compound; symmetry; theory; E_form [eV per atom]
Co2Cs8S6Br3; P1; r2SCAN+rVV10; -1.30
ScKP2S7; C2; HSEsol; -0.95
Ga7Ni3; Im-3m; r2SCAN; -0.31
Cr2Fe3CuS8; Imm2; r2SCAN; -0.70